DFT results

With r2SCAN, we obtain for Zn2H4C(CO3)2 [Cm] (element: C) a mean C 1s core-level shift due to screening of 1.82 eV.